Computed values

Crystal & Symmetry & System & Functional & Shortest H-Re interatomic distance [angstrom] & Distance between the H atom and the closest Re site of the perfect lattice [angstrom] & H hop length [angstrom] \\
\hline
Re & P63/mmc & H migration by the interstitial mechanism, at the highest saddle for diffusion in three dimensions, H next to 3 Re & r²SCAN & 1.72 & 1.58 & 1.68 \\